According to r2SCAN meta-GGA, the fcc copper (111) junction containing 28.6 oxygen atoms per square nanometre at the interface (bottom to top, close-packed rows parallel, leads twinned) (remark: an idealized interface; a lower structure may exist) has a net Bader charge per area of the O of -32.5 e/nm².